[PBEsol] tantalum gallium nitride Ta₃Ga₂N in P4₁32, phosphorus atom occupying a nitrogen lattice site (PN), 12.5% P-doped (remark: doubtful: the average over energy may be far from the value at the Fermi level itself, and can even change the other way): DOS within ~0.4 eV of EF = 0.423 states/eV per atom
[r²SCAN] V₂MoFe intermetallic in Fm3̄m: DOS within ~0.4 eV of EF = 0.568 states/eV per atom